- Ir (111)/SrMg$_2$Bi$_2$ (0001) interface: r²SCAN+rVV10 shortest distance across 2.66 Å, interface dipole 2.53 eV
- Nb (110)/SiC$_2$N$_4$ (110) interface: r²SCAN+rVV10 shortest distance across 2.09 Å, interface dipole 0.42 eV
- Ti$_2$GaN (0001)/ZnTiO$_3$ (0001) interface: r²SCAN+rVV10 shortest distance across 2.09 Å, interface dipole 1.53 eV
- R-3m Pt3Te4(0001) on P61 In2Se3(10-10): r²SCAN+rVV10 shortest distance across 2.78 Å, interface dipole -0.47 eV